Computed values

Calculations on a Ni interstitial defect in α-alumina (R-3c, rhombohedral) (charge +1, spin 1/2, about Ci symmetry, nucleus: O with 4 Al at 1.88 to 2.05 Å and 1 Ni at 2.01 Å, 2.01 Å from the atom with the most spin, mean of 4 alike) with HSE06 yield a principal ¹⁷O hyperfine value (smallest in size) of -22.8 MHz, a principal ¹⁷O hyperfine value (middle in size) of -23.1 MHz, a principal ¹⁷O hyperfine value (largest in size) of -42.0 MHz and a core-polarization part of the isotropic ¹⁷O hyperfine coupling of 3.82 MHz.

Calculations on a W-for-Hf substitution next to a Si-for-Hf substitution in monoclinic hafnium oxide (charge +1, spin 1/2, about C1 symmetry, nucleus: O with 1 W at 1.99 Å and 2 Hf at 2.10 to 2.14 Å, 1.99 Å from the atom with the most spin) with HSE06 yield a principal ¹⁷O hyperfine value (smallest in size) of 6.68 MHz, a principal ¹⁷O hyperfine value (middle in size) of 9.08 MHz, a principal ¹⁷O hyperfine value (largest in size) of -10.0 MHz and a core-polarization part of the isotropic ¹⁷O hyperfine coupling of 2.74 MHz.